- Zr2BTe (space group P63/mmc), neutral Zr vacancy, 32-atom cell, from the pure elements: HSE06 (remark: doubtful: it includes the strain energy of another functional's geometry) defect formation enthalpy ΔHf 5.76 eV